Ge(100)-(2×1), with one OH and one H on each dimer, and every OH on the same side of the row, etch step (*Ge)2(*GeH)Ge(OH) + H2O(g) + H2O(g) → (*Ge)(*GeH)Ge(OH)2 + *GeH + H2O(g) (H2O breaking the Ge-Ge back bond, with a second H2O as the proton's relay), at the Ge that starts bonded to O at 1.80, Ge at 2.44, Ge at 2.45 and Ge at 2.52 Å, whose 2.45 Å bond breaks, 1.28 nm² cell by HSE06-D3(BJ)//r2SCAN+rVV10 (remark: its k-points omit Γ, so the gap may be too wide) => lowest unoccupied orbital energy ε$_{LUMO}$ of the slab relative to E$_{vac}$ (post-step, any volatile product removed) -3.58 eV
α-quartz SiO$_2$(0001) with a bare, siloxane-reconstructed surface, etch step (*O)SiF3 + HCl(g) → *OH + SiClF3(g) (HCl breaking the last Si-O back bond; once the site has reacted with 3 HF), 1.44 nm² cell by HSE06-D3(BJ)//r2SCAN+rVV10 (remark: one edge is a state of the slab's back) => lowest unoccupied orbital energy ε$_{LUMO}$ of the slab relative to E$_{vac}$ (post-step, any volatile product removed) -1.90 eV
4H-SiC(11-20) surface covered with H atoms, reaction CH4(g) + H* → CH3* + H2(g) (exchange with a surface group; the two bonds swap partners) at a surface Si atom, 1.07 nm² cell by HSE06-D3(BJ)//r2SCAN+rVV10 (remark: its k-points omit Γ, so the gap may be too wide) => lowest unoccupied eigenvalue of the final-state slab (E$_{vac}$ = 0, any gas-phase product removed) -1.36 eV